Calculated properties

Si(100)-2×1 passivated with one OH/H pair per dimer, OH aligned along one side of the row, after OH-to-F exchange at 1.7 nm⁻², recoil ejection of F from the surface, fluorine at a depth of 0.66 Å from the slab's highest atom, attached through 1 F–Si bond, recoiling perpendicularly outward, 0 K, 1.18 nm² cell
functional: r2SCAN meta-GGA
length of its F-Si bond to the surface (before the kick): 1.62 Å
Bader charge of the kicked F (before the kick): -0.86 e

α-cristobalite SiO$_{2}$(101) slab bearing 4.9 fluorine atoms per square nanometer, recoil ejection of F from the surface, kick 25° from the outward normal at a random open azimuth to the F atom, which has 1 F-Si bond to the surface and is outermost, 1.63 nm² cell at 0 K
functional: r2SCAN meta-GGA
length of its F-Si bond to the surface (before the kick): 1.57 Å
Bader charge of the kicked F (before the kick): -0.83 e
mean Bader charge of the Si bonded to it (before the kick): 3.24 e